Calculated properties

Within r2SCAN+rVV10, Sr2TeS (P4/mmm) is found to have a Sr–S nearest-neighbor distance of 3.19 Å and a Sr–Te nearest-neighbor distance of 3.19 Å.
Within r2SCAN+rVV10, KPrSiSe4 (P21) is found to have a C44 of 10.6 GPa, a C55 of 14.1 GPa, a C66 of 14.0 GPa, a C15 of -9.6 GPa, a C25 of 0.7 GPa and a C35 of 1.8 GPa.
CaLaGa (P63/mmc) was studied in r2SCAN meta-GGA, where its total magnetic moment per atom equals 0.00 μB per atom.
cubic CrRhZnGa (F-43m, No. 216) was studied in r2SCAN meta-GGA, where its perceptual lightness L* equals 74, its CIELAB red-green coordinate a* equals -2, its CIELAB yellow-blue coordinate b* equals 2 and its C*ab equals 3.
triclinic ZnIn2VO6 (P1, No. 1) was studied in HSE06 hybrid DFT, where its magnitude of the largest V magnetic moment within atomic spheres equals 0.76 Bohr magnetons.
Within r2SCAN+rVV10 shifted to the HSE06 gap, triclinic InPSe3S (P1, No. 1) is found to have a calculated blueshift of the absorption onset from the bandgap of 0.42 eV, a photon energy hν at the 10 per micron onset of direct absorption of 3.27 eV, a direct absorption coefficient at 589 nm of 0.00 per μm and an ideal solar cell efficiency for a 0.5 μm thick absorber with direct absorption only of 4.4 %.
tetragonal Zr4TaZn5 (P4/mmm, No. 123) was studied in r2SCAN meta-GGA, where its Zr 4d projected DOS at the Fermi level (states/eV per Zr atom) equals 0.39, its Ta 5d projected DOS at the Fermi level (states/eV per Ta atom) equals 0.58 and its Zn 3d projected DOS at the Fermi level (states/eV per Zn atom) equals 0.006.
Within r2SCAN meta-GGA, Ni2RhAu (P4/mmm) is found to have a R at λ = 450 nm of 63 %, a R at λ = 550 nm of 69 %, a R at λ = 633 nm of 72 % and a R at λ = 650 nm of 72 %.
monoclinic Sr4Ca3Pd2 (C2/m, No. 12) was studied in r2SCAN meta-GGA, where its B0 equals 20 GPa.
Within GW (G₀W₀@r2SCAN), tetragonal CoGaTeO6 (P42nm, No. 102) is found to have a Z_VBM of 0.69 and a QP renormalization factor Z_CBM of 0.73.
monoclinic Ba3AsS (P21/m, No. 11) was studied in r2SCAN+rVV10, where its Bader partial charge averaged over Ba sites equals 1.14 e, its Bader partial charge averaged over As sites equals -1.93 e and its Bader partial charge averaged over S sites equals -1.50 e.
Within r2SCAN meta-GGA, orthorhombic CaMg4Au (Pmma, No. 51) is found to have a R at λ = 450 nm of 78 %, a R at λ = 550 nm of 75 %, a R at λ = 633 nm of 75 % and a R at λ = 650 nm of 75 %.
Within r2SCAN meta-GGA, hexagonal Ti4ZnGaC2 (P-6m2, No. 187) is found to have a formation energy from the elements of -0.73 eV/atom.
Within r2SCAN meta-GGA, trigonal Y2Pd4AlSn (P-3m1, No. 164) is found to have a perceptual lightness L* of 70, a CIELAB red-green coordinate a* of 23, a CIELAB yellow-blue coordinate b* of 11 and a C*ab of 26.
monoclinic As2TeSeI2 (Pm, No. 6) was studied in HSE06 hybrid DFT, where its calculated smallest direct gap equals 1.55 eV, its calculated band gap including spin-orbit coupling equals 1.29 eV and its calculated Eg^dir (with SOC) equals 1.41 eV.
Within r2SCAN+U, triclinic NiNb2Te2O10 (P-1, No. 2) is found to have a modulus of rigidity of 55.3 GPa, a Young's modulus E of 131 GPa, a transverse contraction ratio of 0.18, a density ρ of 5.73 g cm⁻³, a bulk modulus (K) of 67.4 GPa and a universal anisotropy of 0.79.
Within r2SCAN meta-GGA, tetragonal LaRhPtSn2 (P4/nmm, No. 129) is found to have a formation energy from the elements of -0.92 eV/atom.
Within r2SCAN meta-GGA, orthorhombic SrAg (Pnma, No. 62) is found to have a C44 of 19.1 GPa, a C55 of 12.5 GPa and a C66 of 17.6 GPa.
monoclinic Pd2Au3In2 (C2/m, No. 12) was studied in r2SCAN meta-GGA, where its R at λ = 450 nm equals 51 %, its R at λ = 550 nm equals 57 %, its R at λ = 633 nm equals 68 % and its R at λ = 650 nm equals 69 %.
Within r2SCAN+rVV10, monoclinic Na6Br5Cl (C2/m, No. 12) is found to have a VB1–VB2 splitting of 0.00 eV.
Within r2SCAN meta-GGA, cubic U3Cu3Sn4 (I-43d, No. 220) is found to have a DOS at the Fermi level of 0.67 per eV per atom.
orthorhombic Au14ZnGa (Cmmm, No. 65) was studied in r2SCAN meta-GGA, where its main component Vzz of the EFG tensor at Zn equals -0.61 ×10²¹ V/m², its asymmetry parameter η of the Zn EFG tensor equals 0.45, its Zn quadrupolar coupling magnitude equals 1.80 MHz, its maximum zinc nuclear quadrupole resonance (NQR) frequency equals 0.521 MHz, its main component Vzz of the EFG tensor at Ga equals 0.88 ×10²¹ V/m² and its asymmetry parameter η of the Ga EFG tensor equals 0.04.
Within r2SCAN meta-GGA, SrCa3Ag (P21/m) is found to have a Bader partial charge averaged over Sr sites of 0.93 e, a Bader partial charge averaged over Ca sites of 0.66 e and a Bader partial charge averaged over Ag sites of -2.90 e.
tetragonal CaAs4 (P41212, No. 92) was studied in r2SCAN+rVV10, where its pressure derivative of the band gap equals -32.0 meV/GPa, its calculated dE_g/d ln V equals 1.38 eV, its calculated V(∂Eg^dir/∂V) equals 1.09 eV and its bulk modulus (K) equals 43.1 GPa.
Within r2SCAN meta-GGA, tetragonal LaMgZnGe2 (I-4m2, No. 119) is found to have an electron occupation of the 4s subshell per germanium atom of 1.5, a centre of gravity of the occupied Ge 4s states with respect to the Fermi energy of -8.71 eV, an electron occupation of the 4p subshell per germanium atom of 3.5 and a centre of gravity of the occupied Ge 4p states with respect to the Fermi energy of -2.84 eV.
hexagonal V4InGaC2 (P-6m2, No. 187) was studied in r2SCAN meta-GGA, where its bare Drude plasma energy equals 3.62 eV, its smallest principal Drude plasma energy ħω_p equals 2.49 eV, its lowest plasmon frequency equals 13.22 eV, its solar energy absorption of an opaque layer equals 47 %, its luminous transmittance T_lum for a 10 nm thin film equals 19 % and its hyperbolic bandwidth equals 0.00 eV.
hexagonal La3Ni2PdSn3 (P-62m, No. 189) was studied in r2SCAN meta-GGA, where its Pd–Sn nearest-neighbor distance equals 2.84 Å, its Ni–Sn nearest-neighbor distance equals 2.85 Å and its La–Ni nearest-neighbor distance equals 3.08 Å.
monoclinic BaCeAlS4 (P21/m, No. 11) was studied in r2SCAN+rVV10, where its Bader partial charge averaged over Ba sites equals 1.53 e, its Bader partial charge averaged over Ce sites equals 1.92 e, its Bader partial charge averaged over Al sites equals 2.35 e and its Bader partial charge averaged over S sites equals -1.45 e.
Within r2SCAN meta-GGA, the 193Ir nuclear gamma resonance (NGR) spectrum of rhombohedral Sc3IrO (R-3c, No. 167) is found to have an Ir isomer shift relative to Ir metal of 1.86 mm/s.
triclinic C16H12Cd3N2O16 (P-1, No. 2) was studied in r2SCAN+rVV10, where its pressure derivative of the band gap equals -22.9 meV/GPa, its calculated dE_g/d ln V equals 0.66 eV, its calculated V(∂Eg^dir/∂V) equals 1.16 eV and its bulk modulus (K) equals 28.7 GPa.
hexagonal YCuAu (P-6m2, No. 187) was studied in r2SCAN meta-GGA, where its ε2^inter(3 eV) equals 8.1 and its ε2^inter(5 eV) equals 3.3.
Within r2SCAN meta-GGA, orthorhombic Ba4AuZn3 (Pmm2, No. 25) is found to have an electron occupation of the 5p subshell per barium atom of 6.0, a centre of gravity of the occupied Ba 5p states with respect to the Fermi energy of -14.33 eV, an electron occupation of the 5d subshell per gold atom of 9.8, a centre of gravity of the occupied Au 5d states with respect to the Fermi energy of -4.57 eV, an electron occupation of the 3d subshell per zinc atom of 10 and a centre of gravity of the occupied Zn 3d states with respect to the Fermi energy of -7.24 eV.